Calculations on K2YScTe8 [P422] with MS2 (remark: doubtful: it includes the strain energy of another functional's geometry) yield an enthalpy of mixing ΔH_mix from the P4/nbm end members KScTe₄ and KYTe₄ of 1.542 meV atom⁻¹.